According to DFT (r2SCAN), Zn2Mg3Ba in P6/mmm has a 300 K resistivity of 8-nm-wide square nanowires from r2SCAN, corrected for spin-orbit interaction where applicable of 34.7 micro-ohm cm, a Drude relaxation time at 300 K (r2SCAN, with any spin-orbit correction) of 10.0 fs, a ρph(77 K) from Ziman's formula (r2SCAN, with any SOC correction) of 8.35 micro-ohm cm, a plasma energy ħω_p calculated with r2SCAN, including any SOC shift of 3.36 eV, a temperature coefficient of the phonon-limited resistivity at 300 K (r2SCAN, with any spin-orbit correction) of 0.350 % per K and a ρ_max/ρ_min over crystal directions of 2.60.

At the DFT (r2SCAN) level, C15 Al2Sc shows a 300 K resistivity of 8-nm-wide square nanowires from r2SCAN, corrected for spin-orbit interaction where applicable of 32.1 micro-ohm cm, a Drude relaxation time at 300 K (r2SCAN, with any spin-orbit correction) of 17.4 fs, an electron-phonon resistivity at 77 K in the Ziman approximation of 1.45 micro-ohm cm, a plasma energy ħω_p calculated with r2SCAN, including any SOC shift of 4.17 eV, a temperature coefficient of the phonon-limited resistivity at 300 K (r2SCAN, with any spin-orbit correction) of 0.398 % per K and a resistivity along the most resistive direction divided by that along the least resistive (r²SCAN, any spin-orbit correction included) of 1.00.

At the DFT (r2SCAN) level, Ag3O in P-31m shows a 300 K resistivity of 8-nm-wide square nanowires from r2SCAN, corrected for spin-orbit interaction where applicable of 106.6 micro-ohm cm, a Drude relaxation time at 300 K (r2SCAN, with any spin-orbit correction) of 28.2 fs, a ρph(77 K) from Ziman's formula (r2SCAN, with any SOC correction) of 8.36 micro-ohm cm, a plasma energy ħω_p calculated with r2SCAN, including any SOC shift of 1.76 eV, a temperature coefficient of the phonon-limited resistivity at 300 K (r2SCAN, with any spin-orbit correction) of 0.381 % per K and a resistivity along the most resistive direction divided by that along the least resistive (r²SCAN, any spin-orbit correction included) of 1.58.

At the DFT (r2SCAN) level, InY4Se3 in R-3m (spin-orbit: if heavy) shows a 300 K resistivity of 8-nm-wide square nanowires from r2SCAN, corrected for spin-orbit interaction where applicable of 86.1 micro-ohm cm.

According to DFT (r2SCAN), Sr3ZnAl4 in Pmmn has a 300 K resistivity of 8-nm-wide square nanowires from r2SCAN, corrected for spin-orbit interaction where applicable of 37.5 micro-ohm cm, a Drude relaxation time at 300 K (r2SCAN, with any spin-orbit correction) of 22.8 fs, a ρph(77 K) from Ziman's formula (r2SCAN, with any SOC correction) of 6.03 micro-ohm cm, a plasma energy ħω_p calculated with r2SCAN, including any SOC shift of 2.38 eV, a temperature coefficient of the phonon-limited resistivity at 300 K (r2SCAN, with any spin-orbit correction) of 0.366 % per K and a resistivity along the most resistive direction divided by that along the least resistive (r²SCAN, any spin-orbit correction included) of 5.26.

According to DFT (r2SCAN), Sc3As2Se in Immm has a 300 K resistivity of 8-nm-wide square nanowires from r2SCAN, corrected for spin-orbit interaction where applicable of 29.5 micro-ohm cm, a Drude relaxation time at 300 K (r2SCAN, with any spin-orbit correction) of 17.1 fs, a ρph(77 K) from Ziman's formula (r2SCAN, with any SOC correction) of 1.79 micro-ohm cm, a plasma energy ħω_p calculated with r2SCAN, including any SOC shift of 4.12 eV, a temperature coefficient of the phonon-limited resistivity at 300 K (r2SCAN, with any spin-orbit correction) of 0.383 % per K and a ρ_max/ρ_min over crystal directions of 1.06.

According to DFT (r2SCAN), Ti4SiN3 in P63/mmc has a 300 K resistivity of 8-nm-wide square nanowires from r2SCAN, corrected for spin-orbit interaction where applicable of 47.7 micro-ohm cm, a Drude relaxation time at 300 K (r2SCAN, with any spin-orbit correction) of 7.1 fs, a ρph(77 K) from Ziman's formula (r2SCAN, with any SOC correction) of 2.96 micro-ohm cm, a plasma energy ħω_p calculated with r2SCAN, including any SOC shift of 4.33 eV, a temperature coefficient of the phonon-limited resistivity at 300 K (r2SCAN, with any spin-orbit correction) of 0.439 % per K and a resistivity along the most resistive direction divided by that along the least resistive (r²SCAN, any spin-orbit correction included) of 1.11.

At the DFT (r2SCAN) level, AlNb3C2 in P63/mmc (spin-orbit: if heavy) shows a 300 K resistivity of 8-nm-wide square nanowires from r2SCAN, corrected for spin-orbit interaction where applicable of 81.3 micro-ohm cm.

At the DFT (r2SCAN) level, Nb3Ru5B2 in P4/mbm shows a 300 K resistivity of 8-nm-wide square nanowires from r2SCAN, corrected for spin-orbit interaction where applicable of 73.6 micro-ohm cm, an electron mean free time in the Drude model at 300 K of 6.51 fs, a ρph(77 K) from Ziman's formula (r2SCAN, with any SOC correction) of 18.62 micro-ohm cm, an intraband plasma energy at the r2SCAN level of 2.72 eV, a temperature coefficient of the phonon-limited resistivity at 300 K (r2SCAN, with any spin-orbit correction) of 0.354 % per K and a resistivity along the most resistive direction divided by that along the least resistive (r²SCAN, any spin-orbit correction included) of 2.24.

At the DFT (r2SCAN) level, In2RbAs2 in C2/m shows a 300 K resistivity of 8-nm-wide square nanowires from r2SCAN, corrected for spin-orbit interaction where applicable of 42.8 micro-ohm cm, a Drude relaxation time at 300 K (r2SCAN, with any spin-orbit correction) of 5.9 fs, a ρph(77 K) from Ziman's formula (r2SCAN, with any SOC correction) of 14.67 micro-ohm cm, a plasma energy ħω_p calculated with r2SCAN, including any SOC shift of 3.61 eV, a temperature coefficient of the phonon-limited resistivity at 300 K (r2SCAN, with any spin-orbit correction) of 0.340 % per K and a resistivity along the most resistive direction divided by that along the least resistive (r²SCAN, any spin-orbit correction included) of 66.31.

According to DFT (r2SCAN), antiperovskite Sc3InN in Pm-3m has a 300 K resistivity of 8-nm-wide square nanowires from r2SCAN, corrected for spin-orbit interaction where applicable of 49.0 micro-ohm cm, a Drude relaxation time at 300 K (r2SCAN, with any spin-orbit correction) of 25.9 fs, a ρph(77 K) from Ziman's formula (r2SCAN, with any SOC correction) of 1.60 micro-ohm cm, a plasma energy ħω_p calculated with r2SCAN, including any SOC shift of 2.97 eV, a temperature coefficient of the phonon-limited resistivity at 300 K (r2SCAN, with any spin-orbit correction) of 0.423 % per K and a resistivity along the most resistive direction divided by that along the least resistive (r²SCAN, any spin-orbit correction included) of 1.00.

At the DFT (r2SCAN) level, GaZr4C2 in P63/mmc (spin-orbit: if heavy) shows a 300 K resistivity of 8-nm-wide square nanowires from r2SCAN, corrected for spin-orbit interaction where applicable of 45.9 micro-ohm cm.